With r2SCAN-D4//ωB97X-D3(BJ), we obtain for the reaction GaBr2I(g) → GaBrI(g) + Br(g) (remark: not checked against measurements) a bond dissociation energy at 0 K of 3.43 eV. With r2SCAN-D4//ωB97X-D3(BJ), we obtain for Mo(allyl)(g) → Mo(g) + allyl(g) (remark: not checked against measurements) a bond dissociation energy at 0 K of 1.58 eV. Calculations on the dissociation of gaseous MoCl(CO)4 into MoCl(CO)3 and CO with r2SCAN-D4//ωB97X-D3(BJ) (remark: not checked against measurements) yield a bond dissociation energy at 0 K of 1.17 eV. Calculations on the gas-phase dissociation W(C2Me2)(CO)4 → W(C2Me2)(CO)3 + CO (C2Me2: 2-butyne) with B2GP-PLYP-D3(BJ)//ωB97X-D3(BJ) (remark: not checked against measurements) yield a bond dissociation energy at 0 K of 1.99 eV. Calculations on the gas-phase dissociation TaMeCl → TaCl + CH3 with B2GP-PLYP-D3(BJ)//ωB97X-D3(BJ) (remark: not checked against measurements; includes a large, rough spin-orbit shift; a ground state's spin is unsure; spin-contaminated) yield a bond dissociation energy at 0 K of 3.01 eV. Calculations on the gas-phase dissociation PHF → PH + F with ωB97M-V//ωB97X-D3(BJ) (remark: not checked against measurements) yield a bond dissociation energy at 0 K of 4.77 eV. With B2GP-PLYP-D3(BJ)//ωB97X-D3(BJ), we obtain for the reaction C2H3F(g) → C2H3(g) + F(g) (parent molecule: fluoroethylene) (remark: not checked against measurements) a bond dissociation energy at 0 K of 5.25 eV. Calculations on the gas-phase dissociation SbEt2 → SbEt + C2H5 with CCSD(T)//ωB97X-D3(BJ) (remark: not checked against measurements) yield a bond dissociation energy at 0 K of 2.08 eV. Calculations on the gas-phase dissociation ZnEtF → ZnEt + F with B2GP-PLYP-D3(BJ)//ωB97X-D3(BJ) (remark: not checked against measurements) yield a bond dissociation energy at 0 K of 5.45 eV. With r2SCAN-D4//ωB97X-D3(BJ), we obtain for the gas-phase dissociation InMe3(NCMe) → InMe3 + MeCN (NCMe: acetonitrile) (remark: not checked against measurements) a bond dissociation energy at 0 K of 0.47 eV. Calculations on the reaction CrF4(g) → CrF3(g) + F(g) with PBE0-D3(BJ)//ωB97X-D3(BJ) (remark: not checked against measurements) yield a bond dissociation energy at 0 K of 3.67 eV. With r2SCAN-D4//ωB97X-D3(BJ), we obtain for the gas-phase dissociation SiMe3(OH) → SiMe3 + OH (remark: not checked against measurements) a bond dissociation energy at 0 K of 5.36 eV. Calculations on the gas-phase dissociation TiOBr → TiO + Br with CCSD(T)//ωB97X-D3(BJ) (remark: not checked against measurements; some of this molecule's thresholds have a large triples correction) yield a bond dissociation energy at 0 K of 4.02 eV. With PBE0-D3(BJ)//ωB97X-D3(BJ), we obtain for the reaction SiOFBr(g) → SiOBr(g) + F(g) (remark: not checked against measurements) a bond dissociation energy at 0 K of 5.84 eV. Calculations on the gas-phase dissociation Zr(OMe)3 → Zr(OMe)2 + OCH3 with B2GP-PLYP-D3(BJ)//ωB97X-D3(BJ) (remark: not checked against measurements; a ground state's spin is unsure) yield a bond dissociation energy at 0 K of 5.27 eV. With ωB97M-V//ωB97X-D3(BJ), we obtain for the gas-phase dissociation LaCl2(NHMe) → LaCl2 + NHMe (remark: not checked against measurements) a bond dissociation energy at 0 K of 4.00 eV.